Compound  Symmetry  System  Functional  Magnetic moment [μB per atom]
Fe$_2$MnNi$_9$(0001) slab  #164  film thickness 12.1 Å  DFT-PBEsol  1.2